Task: estimate the DFT (PBEsol) result for a neutral Ni vacancy (site 2 of 3) in VNi7 [P-6m2] (24-atom cell, Ni-rich).
Answer: formation energy 1.70 eV

Q: What does hybrid DFT (HSE06) give for neutral Ti_Rh in tetragonal TiRh4Zn2Ge (titanium rhodium zinc germanide) [P4/mmm, No. 123] (32-atom cell, from the pure elements) (remark: doubtful: it includes the strain energy of another functional's geometry)?
A: The formation energy is 2.13 eV.

Q: What does DFT (LDA) give for neutral In_Sn in rhombohedral SrIn2SnO6 (strontium indium tin oxide) [R3, No. 146] (40-atom cell, from the pure elements) (remark: doubtful: it includes the strain energy of another functional's geometry)?
A: The formation energy is 2.50 eV.

Q: What does hybrid DFT (HSE06) give for neutral Zn_La in hexagonal La-Ni-Zn compound LaNi3Zn2 [P6/mmm, No. 191] (36-atom cell, from the pure elements) (remark: doubtful: it includes the strain energy of another functional's geometry)?
A: The formation energy is 0.33 eV.